First-principles data

| compound | symmetry | system | method | remark | result |
|---|---|---|---|---|---|
| ferroelectric orthorhombic HfO$_{2}$ | - | silicon substitutional on hafnium ($\mathrm{Si_{Hf}}$), net spin 1 μB at charge -1 and 0 μB at charge -2 | r²SCAN + one-dimensional multiphonon theory with HSE06 coupling | such values missed their lab check badly, and real capture can be far faster | direct nonradiative multiphonon electron capture cross section at T = 300 K, initial charge state -1 1.6e-17 cm² |
| Pd adatom defect in free-standing monolayer GaS | - | - | HSE06 | such sites, shapes and spins missed their lab check | total spin magnetization for charge state -2 0.0 μ_B; separation between the Pd atom and its closest neighbour, S, for q = -2 2.27 angstrom; out-of-plane height of Pd above the monolayer's outer atomic plane in the -2 charge state 0.40 angstrom; Pd Bader charge, charge state -2 -0.12 e |
| zinc-blende GaAs | - | platinum in an interstitial position ($\mathrm{Pt_{i}}$), charge 0 | r²SCAN | - | avg. Bader charge (3 Ga sites, 2.5 Å from defect center) 0.68 e; avg. Bader charge (3 As sites, 2.5 Å from defect center) -0.57 e; Bader partial charge q on one arsenic atom lying 3.6 Å from the defect center -0.65 e; Bader partial charge q on one gallium atom lying 3.6 Å from the defect center 0.68 e; avg. Bader charge (3 Ga sites, 3.7 Å from defect center) 0.67 e; avg. Bader charge (3 As sites, 3.7 Å from defect center) -0.65 e |
| a-SiOₓ (x = 1.5, Si$_{44}$O$_{66}$ model) | - | reaction Si-O + H2 → Si-H + H-O of one molecule with one Si-O bond, at one 1.66 Å bond picked for a low transition state, with the attacked Si bonded to 2 O and 2 Si, and the leaving O to 2 Si at an angle of 147° to the bond, with the molecule beside it, before it reacts | r²SCAN+rVV10 | the glass is a bond-switching model | partial charge of the attacked silicon from Bader analysis 1.72 e; net Bader charge on the departing O -1.64 e; partial charge (Bader) on the attacking H of the molecule 0.01 e; net Bader charge on the transferring H -0.01 e |
| CoCp2 adsorbed on bare AlN(10-10) | - | coverage 1.08 per nm², intact | r²SCAN+rVV10 | partly dissociated, with a bond stretched by over 18%; at best metastable, as a reacted form is lower in r2SCAN+rVV10 | largest adsorption-induced change in C-H bond length 0.019 angstrom |
| non-crystalline In–Ga–Zn oxide with [In]:[Ga]:[Zn] = 1:4:1 | - | In atom (bonded to 6 O; 2.26 Å from the defect) at an O vacancy holding one H (charge -1; as H on metal; the missing O was bonded to 1 In, 2 Ga and 1 Zn; nearest metals Ga at 1.7 Å, Zn at 2.1 Å, In at 2.3 Å, Ga at 2.6 Å and Ga at 3.4 Å) | HSE06 on r²SCAN geometries | such values missed their lab check, which had only other elements; a learned potential made the glass; metals trap two of the electrons, and in HSE06 such forms are almost never as stable as charge +1; includes a lasting rearrangement of the glass | C_Q (e²qQ/h) of ¹¹⁵In 158 MHz |
| V2AlC | P63/mmc | O migration by the interstitial mechanism, at the highest saddle for diffusion in three dimensions, O next to 6 V, host C displaced off the lattice sites | r²SCAN | - | smallest ħω of the three localized O modes in a rigid host lattice 57 meV; intermediate ħω of the three localized O modes in a rigid host lattice 59 meV; highest O vibrational frequency ħω in the rigid-lattice approximation 73 meV |
| B-Nb2O5 | C2/c | Sr on Nb's site | HSE06 | the host's gap is unsure | E(3+/+) - E$_{VBM}$ 1.17 eV; E$_{CBM}$ - E(3+/+) 2.92 eV; E(-/3-) - E$_{VBM}$ 1.88 eV; E$_{CBM}$ - E(-/3-) 2.20 eV |
| gaseous Zn(iPr)2 | - | name: diisopropylzinc | binary-encounter-Bethe (BEB) theory on G0W0 levels//ωB97X-D3(BJ) | not checked against measurements | electron-impact TICS at 70 eV 21.3 Å²; electron-impact TICS at 100 eV 20.8 Å²; electron-impact TICS at 200 eV 16.9 Å²; electron-impact TICS at 500 eV 10.2 Å²; electron-impact TICS at 1000 eV 6.34 Å² |
| B/P co-doped amorphous silica (3 B and 2 P per 14 Si, Si$_{28}$B$_{6}$P$_{4}$O$_{75}$ supercell) | - | reaction B-O + H2S → B-SH + H-O of one molecule with one B-O bond, at one 1.38 Å bond picked as typical, with the attacked B bonded to 3 O, and the leaving O to 1 B and 1 P at an angle of 142° to the bond, in the product | r²SCAN+rVV10 | the glass is a bond-switching model | distance between the attacked B and the leaving O 2.60 angstrom; d(B–S) between the attacked atom and the S from the molecule 1.82 angstrom; d(S_molecule–H_transferred) 3.44 angstrom; distance of the transferred hydrogen atom from the leaving oxygen atom 0.98 angstrom |
| reaction CHC* → CH* + C* on Al/Cu-terminated η2-CuAl(001) (axes b < c < a) | - | - | rev-vdW-DF2 | this method missed its lab check; the surface itself rearranges | activation barrier relative to the adsorbed reactant 1.75 eV |
| reaction Ni(dmap)2* → Ni(CH3N(CH3)CH2C(CH3)O)(dmap)* + H* on Ni/Si-terminated NiSi(111) | - | dmap: 1-dimethylamino-2-propoxide | optB88-vdW//rev-vdW-DF2 | this method puts whole depositions too far uphill | reaction energy at infinite separation of the adsorbed species 0.38 eV |
| amorphous In-Zn oxide (In:Zn = 1:1) | - | O atom (bonded to 2 In and 2 Zn at 2.05 to 2.19 Å), defect-free, quenched sample 7 | LAK on r²SCAN geometries | such values missed their lab check; a learned potential made the glass | ¹⁷O quadrupole coupling C_Q (eQV_zz/h) -1.05 MHz |
| Pt(111)/wz-AlN(0001)/Pt(111) heterostructure under short-circuit conditions | - | 8 cation planes thick, fcc Pt strained to fit the film, single domain, with 1/3 O added for each outermost cation at its top interface, at the bottom electrode | PBEsol on r²SCAN+rVV10 geometries | the same calculation in r2SCAN+rVV10 missed its lab check; an electrode reconstructed; an interface reacted; includes any change in the interface's bonding | electron barrier with polarization pointing away from the electrode minus that with it pointing toward the electrode -0.01 eV |
| Si$_{0.5}$Ge$_{0.5}$(100) with OH bonded to each dimer's Si and H bonded to its Ge, alternating from side to side along the dimer row | - | band of the umbrella of CH3 bonded to N (6 modes per cell) at the reacting site after the step O-H* + Hf(NMe2)4 → O-Hf(NMe2)3* + HNMe2, 1.2 nm² cell | rev-vdW-DF2 | not checked against measurements; one random arrangement of the alloy; the product may have lower forms | out-of-plane IR intensity per cell 3.1 km/mol |
| CdTe (space group F-43m) doped with 9.0×10²⁰ cm⁻³ Cu occupying 6.25% of the Cd sublattice | - | periodic array of neutral dopants, at the undoped r2SCAN+rVV10 lattice, no spin-orbit coupling | r²SCAN | not checked against measurements | number of free holes contributed by each dopant atom 1 |
| N$_{2}$H$_{4}$ on acac-precovered Ir(111) (1.9 acac/nm²) | - | 1.61 nm² cell, acac: acetylacetonate | rev-vdW-DF2 | - | shortest N–Ir bond length between adsorbate and surface 2.14 angstrom; maximum N–H bond distance in the adsorbate 1.04 angstrom; d_N–N of the adsorbed species 1.45 angstrom |
| freestanding (111)-oriented monoclinic HfO$_{2}$ (P21/c) thin film with a thickness of 6 cation layers | - | bare, doped with 2 Y for Hf and 1 O vacancy per 49 Å² cell, dopants in the second cation layer | PBEsol on r²SCAN+rVV10 geometries | not checked against measurements | solution energy relative to bixbyite Y$_{2}$O$_{3}$ and monoclinic HfO$_{2}$ 0.147 eV per Y; doping-induced shift of the dopant-side vacuum level relative to the far-side vacuum level -0.76 eV |
| non-crystalline In–Ga–Zn oxide with [In]:[Ga]:[Zn] = 3:2:1 | - | O atom (bonded to 2 In, 1 Ga and 1 Zn; 2.79 Å from the defect) at interstitial H (charge -1; as H on metal; nearest metals Zn at 1.8 Å, In at 1.8 Å, In at 2.7 Å, Zn at 3.3 Å and Zn at 3.3 Å) | r²SCAN | not checked against measurements; a learned potential made the glass; usually not the lowest form at this charge; without the cell's charged background, about 0.2 eV higher per unit of positive charge; with the core hole its sign may differ | O 1s XPS binding energy shift (initial-state approximation) referenced to the mean of all O sites in the defect-free film -0.07 eV; initial-state O 1s core-level binding energy shift relative to the same atom in the defect-free structure -0.11 eV |
| amorphous SiO$_{2}$ capped with amorphous Al$_{2}$O$_{3}$ | - | O atom (bonded to 3 Al at 1.77 to 1.86 Å; 2.4 Å from the defect's centre; 2.9 Å into the amorphous Al2O3 from the interface) at an O vacancy (charge -2; 5.2 Å into the amorphous Al2O3 from the interface) in a stack | HSE06 | one small model of the interface | oxygen partial atomic charge (IAO scheme, ground state) -0.89 e |
| monoclinic P21/c ZrO$_{2}$ co-doped with Sc (6.25%) and W (3.12%) on the cation sublattice | - | stress-free, one quasi-random Zr29Sc2WO64 cell | PBEsol | - | average low-frequency dielectric constant at constant strain 21.0; ε$_{min}$^S (static, smallest principal value) 17.1; intermediate principal component of the static permittivity tensor (clamped) 21.9; ε$_{max}$^S (static, largest principal value) 24.1 |
| amorphous indium-gallium oxide (2:1 In:Ga) | - | hydroxyl's O at interstitial H (charge +1) | HSE06 ΔSCF on r²SCAN geometries | a learned potential made the glass; some sites include a lasting rearrangement of the glass | 1σ spread of the O 1s core-level binding-energy shift over 33 sites 0.33 eV |
| BN | No. 216 | hydrogen–oxygen defect pair ($\mathrm{H_{i}}$–$\mathrm{O_{N}}$), charge +1, spin 1/2, about C3v symmetry, nucleus: N with 4 B at 1.52 to 1.58 Å, 3.26 Å from the atom with the most spin, mean of 3 alike | r²SCAN on HSE06 geometries | this charge is never the stable one; in a test radical the isotropic part was over 25% off the all-electron value | isotropic part of the nitrogen-14 hyperfine tensor 0.62 MHz; ¹⁴N dipolar HFCC A$_{dip}$ (A∥ = A$_{iso}$ + 2A_dip) 0.28 MHz |
| RuO$_{2}$ | No. 136 | B at a vacancy trap on the O sublattice, B next to 4 O, including the vacancy's formation, B taken from α-rhombohedral B, removed O referred to the pure element | PBEsol on rescaled r²SCAN geometries | not checked against measurements; run without spin, though r2SCAN would give the crystal moments | solution energy without ZPE correction 2.21 eV |